Calculated properties

[r2SCAN+rVV10] HgGe2Bi2 (P-3m1): density = 8.09 g/cm³, energy above competing phases = 178 meV/atom, cohesive energy = 2.61 eV/atom, states at Fermi level = 0.16 per eV per atom
[r2SCAN] VCr3Ni3 (I4mm): largest atomic moment = 2.69 μB, magnetisation = 0.05 T, size of the spin polarisation at Fermi level = 11 %, lead of parallel spins over the best other order = -253 meV per magnetic atom
[r2SCAN] Cr₃Rh₅ (#38): formation energy = -0.2 eV/atom
[PBEsol+U+V] Bi₂FeMoO₇ (#9), element: Fe: mean U by linear response = 6.42 eV, mean V to the ligands by linear response = 1.20 eV, d share of the valence-band top by PBEsol+U+V = 38 %